Simulation summary

| Crystal | Space group | Method | V/N [Å^3/atom] |
|---|---|---|---|
| Cs2HfCl5I | I4mm | PBEsol | 33.4 |
| Br6 Cd1 Sb1 Tl1 | P312, no. 149 | HSE06 | 37.3 |
| Pb1 Pt3 Sb1 Zn1 | Amm2, no. 38 | vdW-DF2 | 23.0 |
| Au2 Mg1 Sc2 | P4/mbm, no. 127 | r²SCAN | 20.4 |
| Al2 Ba1 Pt2 | I4/mmm, no. 139 | SevenNet-l3i5 (machine-learned potential) | 22.0 |
| C1 Ge5 Si6 | C2, no. 5 | GFN1-xTB (tight binding) | 20.5 |
| TiNb5Co3Ni3 | Imm2 | r²SCAN | 13.9 |
| NiAuBi3 | P21/m | SG4 | 23.8 |
| In1 Y8 Zn2 | C2/m, no. 12 | PET-MAD-S 1.6 (machine-learned potential) | 27.9 |
| As1 Ba2 N1 Zn1 | P21/m, no. 11 | PET-OMAD-S (machine-learned potential) | 25.4 |
| Ir1 Na2 O4 | C2/m, no. 12 | r²SCAN | 11.9 |
| La3Ni4Si2 | C2/m | SevenNet-0 (machine-learned potential) | 19.7 |
| Hf2 Se4 Te2 Ti1 | Cm, no. 8 | r2SCAN+D3(BJ) | 26.2 |
| Nb4Se3S3 | Pm | BEEF-vdW | 19.6 |
| Ag1 Pt1 Y1 | P21/m, no. 11 | HSE06 | 20.5 |
| As5 In6 P1 | P31m, no. 157 | r²SCAN | 28.0 |
| InAl5PAs5 | Cm | PET-OMat-S (machine-learned potential) | 24.0 |
| In4 Nb3 O16 Ta1 | C2, no. 5 | MACE-MPA-0 (machine-learned potential) | 12.6 |
| Cd1 Hg1 Mg4 Se6 | P1, no. 1 | PBEsol | 26.9 |
| Cu2 La1 P2 | P4/nmm, no. 129 | PET-MAD-S 1.6 (machine-learned potential) | 16.7 |
| Nb5 Ru1 | Cmmm, no. 65 | PBEsol | 16.7 |
| Sn3S2Se4 | C2/m | LDA | 23.7 |
| TiTaMo4 | Cmmm | EAM (force field) | 16.2 |
| La2 Na1 S1 Se3 Tl1 | Pm, no. 6 | HSE06 | 30.2 |